Sr2Pt3In5 (space group Cmc2_1, #36) was studied in r2SCAN meta-GGA, where its stiffness matrix element C44 equals 23.5 GPa, its stiffness matrix element C55 equals 37.9 GPa and its stiffness matrix element C66 equals 27.0 GPa.
AgGaTe2 (space group P2_1/c, #14) was studied in r²SCAN+rVV10, where its stiffness matrix element C44 equals 16.5 GPa, its stiffness matrix element C55 equals 15.9 GPa, its stiffness matrix element C66 equals 12.6 GPa, its stiffness matrix element C15 equals 1.1 GPa, its stiffness matrix element C25 equals 0.2 GPa and its stiffness matrix element C35 equals -5.9 GPa.